r²SCAN run on Al2Pd2Mg (space group P-3m1, No. 164) finished: share of sunlight that a flat surface absorbs = 33 %, plasmonic quality −ε1/ε2 at 633 nm = 0.75, reflectance at 633 nm = 64 %, transmittance of daylight through a film 10 nm thick = 47 %
GGA-PBEsol run on Mg2Y3Sr (space group P6/mmm, No. 191) finished: formation energy = 0.2 eV/atom
r²SCAN run on ZnS3 (space group Fdd2) finished: calculated band gap = 1.3 eV
r²SCAN run on TlSbI4 (space group P21) finished: electron effective mass = 0.73 m_e
HSE run on GaAsO4 (space group I-4, No. 82) finished: formation energy = -1.6 eV/atom [experiment: GaAsO4 (P3121): formation enthalpy -240.6 kcal/mol (298 K)]
r²SCAN run on CaPd2Be2 (space group I4/mmm) finished: share of sunlight that a flat surface absorbs = 28 %, plasmonic quality −ε1/ε2 at 633 nm = 1.16, reflectance at 633 nm = 75 %, transmittance of daylight through a film 10 nm thick = 38 %, contrast of the reflectance between polarisations at 633 nm = 10 points, ratio of the second-greatest to the greatest of the three principal plasma energies = 1
r²SCAN run on Li2MgCd (space group Fm-3m) finished: density = 3.39 g/cm³, energy above competing phases = 13 meV/atom, cohesive energy = 1.65 eV/atom, states at Fermi level = 0.33 per eV per atom
r²SCAN run on Nb2NaRbS4 (space group P-3m1, No. 164) finished: density = 4.49 g/cm³, energy above competing phases = 33 meV/atom, cohesive energy = 4.69 eV/atom
DD-RSH-CAM with spin-orbit coupling run on CdCN2 (space group R3m, No. 160) finished: calculated band gap = 4.3 eV
HSE run on AlNaSe2 (space group I4/mcm, No. 140) finished: calculated band gap = 3.2 eV
r2SCAN+rVV10 run on Cs2SnS3 (space group Cmcm) (remark: without LO-TO splitting) finished: highest zone-center phonon = 373 cm-1
r²SCAN run on Sr4CdZnP4 (space group Pmm2) finished: calculated least direct gap = 0.80 eV
phonons alone in r2SCAN, at 300 K run on GaRh2Mg (space group Fm-3m, No. 225) finished: mean free path of electrons at 300 K in r2SCAN = 34.0 nm
r2SCAN+rVV10 run on Ga2OSe2 (space group P-3m1) finished: hole mass in the heaviest direction = 4.97 mₑ, holes' distance to the next band at their edge = 0.00 eV, electrons' least distance to the next band, among the states near their edge = 0.94 eV, holes' least distance to the next band, among the states near their edge = 0.00 eV, mean hole mass within the layers = 0.57 mₑ
r²SCAN run on TcMoHf2 (space group Fm-3m, No. 225) finished: formation energy = -0.2 eV/atom
r2SCAN+rVV10 run on GaOBr (space group Pmmn, No. 59) finished: magnetic moment = 0.0 μB/atom